## Cs2KRbS6 in Cm
HSE06@PBE results
theoretical min. direct gap: 2.541 eV

## AlScO3 in R3c, #161, (11-20) surface plane, thickness t = 5.1 Å
PBEsol results
remark: doubtful: it includes the strain energy of another functional's geometry
E_surf: 1.68 J m-2

## ordered ZnSe0.4Te0.6 in R3m, #160, (11-20) surface plane, thickness t = 8.5 Å
PBE results
ionization potential (IP): 5.39 eV

## ordered Zn2Ge0.5Si0.5O4 in I-4, #82, neutral antisite germanium on the zinc sublattice (Ge_Zn), pure-element reservoirs, 28-atom supercell
vdW-DF2 results
remark: doubtful: it includes the strain energy of another functional's geometry
E_form: 2.50 eV

## AlSb, thin (110)-oriented layer, ≈13-Å-thick layer
r2SCAN+rVV10 results
ionization potential (IP): 5.08 eV

## ordered HfS0.5SeTe0.5 in P3m1, #156
rev-vdW-DF2 results
elastic constant C44: 11.07 GPa
Poisson's ratio (Voigt–Reuss–Hill average): 0.223

## Al6FeMo in C2/m, #12, (010) surface plane, thickness t = 5.5 Å
EAM (force field) results
E_surf: 1.17 J m-2

## B1 CdS, mercury-for-cadmium substitution (Hg_Cd), sublattice concentration 1/16
PBEsol results
a: 5.397 Å
average of the 6 shortest interatomic distances from the doping site: 2.724 Å
per-atom volume change ΔV/V_0: 0.317 %

## Ni2Pt2GeSi3 in Pm
SevenNet-0 (machine-learned potential) results
bulk modulus: 145 GPa

## MgGeO3 in C2/m
LDA results
enthalpy of formation: -2.46 eV per atom
observed: MgGeO3 (phase not stated): formation enthalpy -1208.3 kJ/mol (298 K)

## Bi2V3 in R-3m, #166
optB86b-vdW results
density of states within about 0.4 eV of the Fermi energy: 0.939 states/eV per atom

## Ca2Cu3O5 in Immm
PBEsol results
ρ_calc: 5.245 g/cm^3
average distance from each atom to its closest neighbor: 2.024 Å
a: 3.144 Å
b: 3.841 Å
lattice constant c: 18.39 Å
Ca–neighbour distance averaged over the 8 closest atoms: 2.484 Å

## ordered W0.5Mo0.5Ge0.5Si1.5 in P4mm, #99
r2SCAN results
density of states within about 0.4 eV of the Fermi energy: 0.116 states/eV per atom

## PtIrGeSi in Pmn2_1, #31, (100) surface plane, thickness t = 7.2 Å
PW91 results
density of states within about 0.2 eV of the Fermi energy: 0.519 states/eV per atom

## GaIn2As3 in P3m1, #156
PBE results
enthalpy of formation: -0.26 eV per atom

## ordered AlP0.5As0.5 in R3m, #160, (11-20) surface plane, thickness t = 3.9 Å
PBE+D4 results
ionization potential (IP): 5.77 eV

## W4Se5S3 in Cm, neutral S vacancy (site 1 of 3), 24-atom cell
PBE+D3(BJ) results
mean outward relaxation of the nearest neighbours around the defect: -0.058 Å
largest displacement magnitude among host-lattice atoms: 0.108 Å

## InNi2Sb in Pmn2_1, #31, (100) surface plane, thickness t = 7.6 Å
PBEsol results
remark: doubtful: it includes the strain energy of another functional's geometry
E_surf: 1.27 J m-2

## Pb3Cd2Te5 in C2/m
PBEsol results
enthalpy of formation: -0.31 eV per atom

## ordered Sn0.5Ge0.5O2 in Pnc2, #30, neutral antisite germanium on the tin sublattice (Ge_Sn), pure-element reservoirs, 24-atom supercell
PBE+D3 results
remark: doubtful: it includes the strain energy of another functional's geometry
E_form: 0.16 eV

## tetragonal TiBaO3
PBEsol results
a: 3.968 Å
lattice constant c: 4.069 Å
ρ_calc: 6.045 g/cm^3
average distance from each atom to its closest neighbor: 2.089 Å
Ba–neighbour distance averaged over the 12 closest atoms: 2.831 Å
observed: a = 3.99 Å, density 6.02 g/cm³ (tetragonal, calculated from crystal structure)

## ScSbSeTe2 in R3m, #160, two-dimensional structure, 1 layer thick
PBE+D3(BJ) results
remark: doubtful
EA: 4.83 eV

## ordered Sn0.5Ge1.5SiN4 in Pm, #6, neutral antisite tin on the germanium sublattice (Sn_Ge) (site 1 of 3), pure-element reservoirs, 42-atom supercell
PET-OMat-S (machine-learned potential) results
E_form: 0.80 eV

## R8 Si in R-3, (10-11) surface, 5.8 Å film, hydrogen-capped
LAK results
EA: 3.24 eV

## ordered ZnSe0.5Te0.5 in P3m1, #156
PBE results
lowest optical-branch frequency at the BZ center (negative for an imaginary mode): 44.28 cm^-1

## Ni2ZnO4 spinel
PBEsol results
enthalpy of formation: -1.03 eV per atom

## NiHfSi2 in Pmn2_1, #31, (100) surface plane, thickness t = 5.8 Å
PBE results
average distance from each atom to its closest neighbor: 2.451 Å
z_max − z_min of the slab's atomic positions: 4.173 Å
shortest interatomic distance: 2.316 Å

## PbS2 in I4/mcm, (100) surface, 9.1 Å film
PBEsol results
remark: doubtful: the gap is so narrow that the bands may be crossed or inverted
theoretical min. direct gap: 0.501 eV

## ε-Cu3Sn in Pmmn, (100) surface, 6.4 Å film
WC results
E_surf: 1.37 J m-2

## MoGeSi in I4mm, #107, neutral antisite molybdenum on the germanium sublattice (Mo_Ge), 27-atom simulation cell
AM05 results
density of states within about 0.4 eV of the Fermi energy: 0.342 states/eV per atom

## ordered WGe0.25Si1.75 in Amm2, #38, neutral silicon vacancy (V_Si) (site 4 of 5), 24-atom simulation cell
r2SCAN results
density of states within about 0.4 eV of the Fermi energy: 0.320 states/eV per atom

## Al2Cd, thin (100)-oriented layer, approximately 7 Å thick, {110} in cubic notation
PBEsol results
electron work function: 4.06 eV